Simulation summary

thermally activated (plasma-free) ALD of Al₃Ti on Al₃Ti(110) with Al termination, half-cycles in the order TiI₄, Al(C₂H₅)₃, doses: 10 Pa for 2 s then 100 Pa for 10 s, with 5 s purges by a mean-field microkinetic model on rev-vdW-DF2 (worse than guessing on published processes) (remark: this model missed its lab check; saturation is unsure, as dense layers rebuild the surface; no growth of Al3Ti, with solid TiC favoured; that may be false, as this functional puts deposition too far uphill; not yet steady) => net areal density of Al atoms added per cycle at 100 °C 0.00 atoms/nm², net areal density of Ti atoms added per cycle at 100 °C 0.010 atoms/nm²
Sn₄As₃ (R-3m, No. 166), r2SCAN structure by HSE06 (remark: without dispersion, so weakly bound layers or chains may lie too far apart) => ρ₀λ product along a (constant mean free path approximation) 16.8 ×10⁻¹⁶ Ω m², ρ₀λ product along c (constant mean free path approximation) 30.4 ×10⁻¹⁶ Ω m², resistivity-mean free path product ρλ in the constant-λ approximation (from the orientationally averaged conductivity) 19.8 ×10⁻¹⁶ Ω m²
fragmentation of gaseous IrBr(CO)₂⁺ to Ir(CO)₂⁺ and a neutral Br atom by ωB97M-V//ωB97X-D3(BJ) (remark: not checked against measurements; a ground state's spin is unsure) => dissociation energy (T = 0 K) 2.51 eV
the reaction SiCl(CH3)2* → SiClCH3* + CH3* on Ir(111) by rev-vdW-DF2 => dTS(Si-C), breaking bond 2.05 Å, rigid-slab imaginary frequency at the first-order saddle point, given as a positive number 99 1/cm, Bader charge on the adsorbate in the transition state (net) 0.59 e, ZPE correction to the forward barrier -0.03 eV
MoCp adsorbed on Mo/N-terminated β-Mo2N(001) by rev-vdW-DF2 (remark: this method missed its lab check) => ΔEf (vs. Mo(s), CH₄(g), H₂(g)) 5.12 eV
bare Mo(110) surface, surface Mo atom (bonded to 10 Mo, and to Cl of the adsorbate; level with the adsorbate-free surface's top heavy atom; one of 6 alike) beside reacted SiHCl3 (split into SiH (on Mo) and 3 × Cl (on Mo)), coverage 0.89 per nm² by r²SCAN on r²SCAN+rVV10 geometries (remark: other products may be lower) => ground-state Bader charge of Mo 0.15 e, net Bader charge of the core-ionized molybdenum atom, core-hole charge included -0.28 e, max–min spread in initial-state Mo 3d5/2 chemical shifts among like atoms 0.09 eV
Si(111) with one H bonded to every outermost Si atom, etch step (*Si)GeH3 + HF(g) → *SiH + GeH3F(g) (HF breaking the last Ge-Si back bond), 1.15 nm² cell by r²SCAN+rVV10 (remark: not checked against measurements) => binding energy of the reactant on the surface before reaction (negative if bound) -0.16 eV, ΔE (separated reactants → separated products) -0.04 eV, energy of reaction from the isolated reactants to the adsorbed products, without desorption -0.15 eV, energy to desorb the gaseous product 0.11 eV
Hf (P6₃/mmc, No. 194), diffusion of interstitial oxygen, in the slowest direction, nearly isotropic by RPBE + harmonic transition-state theory on rescaled r²SCAN geometries and vibrations (remark: the same calculation in r2SCAN missed its lab check on diffusivities) => log10 diffusivity (m²/s, T = 100 °C) -31.5, log10 diffusivity (m²/s, T = 400 °C) -20.2, log10 diffusivity (m²/s, T = 800 °C) -15.0, effective activation energy of diffusivity, −kB d(ln D)/d(1/T), at 400 °C 1.88 eV, log10 of the diffusion pre-exponential factor D0 (m²/s) at 400 °C -6.2
aqueous conversion of [Ti(HPO4)(OH)3(H2O)2]⁻ (octahedral, singlet, ligand bound by 1 phosphoryl O, protonated at phosphoryl O) to [Ti(HPO4)(OH)3(H2O)]⁻ (octahedral, singlet, ligand bound by 2 phosphoryl O, protonated at phosphoryl O), balanced by liquid water; ligand, in any protonation state: phosphate by ωB97M-V/SMD//B3LYP-D4 with 12 explicit outer waters and a learned potential's vibrations (remark: not checked against measurements; unsure by about 10 kJ/mol) => standard Gibbs energy change at 25 °C 13.0 kJ/mol
the gas-phase dissociative electron attachment e⁻ + Se(NH2)(OiPr) → Se(OiPr)⁻ + NH2 by ωB97M-V//ωB97X-D3(BJ) (remark: not checked against measurements) => thermochemical threshold at 0 K 0.74 eV
dangling bond of Si3≡Si• type near the Si(001)/Al₂O₃ interface, 0.9 Å into the Si from interface 1, the upper (001) face of Si against Al2O3, total charge +1, reaction: Si-H + H on an anion → bare Si + H2 by r²SCAN (remark: one path at one site in one model; the same calculation in HSE06 missed its lab check) => E_rel of the initial state (ref. neutral DB alone, H₂(g) and one hole at the Si VB edge) -1.31 eV, relative energy of the transition state (zero: isolated neutral dangling bond + gaseous H₂ + hole at the top of the Si valence band) 0.50 eV
ScAl₃ (Pm-3m, No. 221), isolated 0.71 nm thick (111) slab, 3 atomic layers, with 3.5 H atoms/nm² adsorbed in an ordered layer on the top face, 300 K, current along [10-1] by RPBE on rescaled r²SCAN geometries (remark: not checked against measurements) => ballistic Landauer conductance per width 3.30 G₀/nm, conductance per unit cross-section in the ballistic limit 0.357 ×10¹⁵ S/m², ballistic G/A as a fraction of the bulk value 0.636, conductivity ratio σ/σ_bulk assuming equal, constant relaxation times 0.338, ballistic conductance normalised by that of the bare film for the same transport direction 1.02
polar o-ZrO₂ with 6.25% of the cations replaced by Sb and 1.56% of the O sites left vacant as compensation, stress-free, one quasi-random Zr30Sb2O63 cell, uniform polarization reversal with oxygen crossing the cation planes, through Pbcm by LDA (remark: not checked against measurements) => polarization switching barrier 128.8 meV per formula unit, energy of the switched state referenced to the as-built state, dopants staying on the same sites 0.3 meV per formula unit, Ps along c (ΔP/2) 67.8 μC/cm2
Si₂N₂O (Cmc2₁, No. 36), cobalt substitutional on silicon (CoSi), in its lowest form at each charge by HSE06 (remark: the supercell may bias an open shell's anisotropy; not checked against measurements) => hydrostatic strain-induced shift in formation energy for charge state q = -1 at ΔV/V = -1.5%, with EF at the valence band maximum 132 meV, hydrostatic strain-induced shift in formation energy for charge state q = -1 at ΔV/V = +1.5%, with EF at the valence band maximum -138 meV, change in defect formation energy at -2% biaxial strain in the (001) plane for charge state -1, with the Fermi level at the VBM 296 meV, change in defect formation energy at +2% biaxial strain in the (001) plane for charge state -1, with the Fermi level at the VBM -362 meV, change in defect formation energy at -1% strain under uniaxial stress along [100], charge state -1, Fermi level at the VBM 89 meV, change in defect formation energy at +1% strain under uniaxial stress along [100], charge state -1, Fermi level at the VBM -98 meV
gas-phase dissociative ionization e⁻ + HfCl3(OEt) → HfCl3⁺ + OEt + 2 e⁻ by ωB97M-V//ωB97X-D3(BJ) (remark: not checked against measurements; a structure keeps a stray imaginary mode) => thermochemical threshold at 0 K 13.12 eV
wurtzite-type AlN with gadolinium substituted on 16.7% of the cation sites, (0001) film at +1% biaxial strain, one quasi-random Al40Gd8N48 cell, single domain by r²SCAN (remark: the same calculation in r2SCAN+rVV10 missed its lab check) => out-of-plane d33,f of a substrate-clamped film 6.06 pm/V